Calculations on Ag2HgGeTe4 (I-4) ((001) biaxial strain, ε = +1.5%) with r2SCAN meta-GGA yield a cell volume per atom of 32.6 Å3/atom. With HSE06 hybrid DFT, we obtain for MgZnSSe (Pmm2) (+1% biaxial strain in the (001) plane) a cell volume per atom of 23.1 Å3/atom. Calculations on Ba2InBiO6 (Fm-3m) with B1WC yield a cell volume per atom of 14.8 Å3/atom. With DFT (PBEsol), we obtain for Fe5Ru (Cmmm) a cell volume per atom of 11.5 Å3/atom. Calculations on In2Al3P4Sb (R3m) ((11-20) biaxial strain, ε = -1%) with GFN1-xTB (tight binding) yield a cell volume per atom of 23.4 Å3/atom. With PET-OMat-S (machine-learned potential), we obtain for LiScTe2 (P3m1) a cell volume per atom of 28.8 Å3/atom. Calculations on Mg4ZnCdO6 (C2/m) with DFT-LDA yield a cell volume per atom of 9.7 Å3/atom. Calculations on Hf3Ti2In (Cmmm) with r²SCAN+D3(BJ) yield a cell volume per atom of 20.0 Å3/atom.